Computed values

Task: estimate the r²SCAN+rVV10 result for ScLa2As2 (#127).
Answer: N_5d(E_F) of La in states/(eV·La atom) 0.89, N_4f(E_F) of La in states/(eV·La atom) 0.10, N_3d(E_F) of Sc in states/(eV·Sc atom) 1.63, N_4s(E_F) of As in states/(eV·As atom) 0.011 and N_4p(E_F) of As in states/(eV·As atom) 0.077

Q: What does r2SCAN give for SnGaCa2 (#11)?
A: The real part of the dielectric constant at a wavelength of 633 nm is 7.0 and the imaginary part of the dielectric function at 633 nm is 20.

Q: What does r2SCAN give for SrGeOSe2 (#19)?
A: The shear modulus of elasticity is 18.3 GPa, the E is 44.1 GPa, the transverse contraction ratio is 0.21, the density is 4.45 g/cm3, the bulk modulus is 24.3 GPa and the elastic anisotropy index Aᵁ is 0.39.
When it is measured, the density is 4.6 g/cm³ (orthorhombic, X-ray diffraction).

Task: estimate the r2SCAN result for VSrTlO4 (#19).
Answer: density of states effective mass for electrons 4.7 m₀, N_C (300 K) 2.5e+20 cm⁻³, energy offset of the second conduction band from the first 0.00 eV, effective hole mass 1.8 m₀, effective hole mass for density of states calculations 3.6 m₀ and VB effective density of states at room temperature 1.7e+20 cm⁻³

Q: What does r²SCAN+rVV10 give for ScCu2Te3 (#11)?
A: The Te 5p orbital occupancy per atom is 4.5 and the occupied Te 5p band center relative to the Fermi level is -2.50 eV.

Q: What does r²SCAN+rVV10 give for C6H7BrO4 (#4)?
A: The m_h* (∥ b) is 3.0 m₀ and the m_h* (15° from a) is 8.1 m₀.

Task: estimate the r2SCAN result for orthorhombic PbF2.
Answer: d_NN(Pb–F) 2.41 Å

Task: estimate the r²SCAN+rVV10 result for C16H14N2O4S (#4).
Answer: computed E_gap 3.5 eV

Q: What does r²SCAN+rVV10 give for PuHo2Cs2Se6 (#12)?
A: The Se 4p orbital occupancy per atom is 4.7 and the DOS-weighted average of E − E_VBM over occupied Se 4p states is -1.63 eV.

Q: What does r2SCAN give for La2GeWO8 (#82)?
A: The conduction-band effective mass is 3.00 m₀.

Q: What does r²SCAN+U give for LiAgUCl6 (P-31c)?
A: The net magnetic moment μ is 0.2 μB/atom.

Task: estimate the r²SCAN+rVV10 result for Pu2LiCsS4 (#63).
Answer: average Bader charge of Cs 0.79 e, average Bader charge of Li 0.87 e, average Bader charge of Pu 1.82 e and average Bader charge of S -1.32 e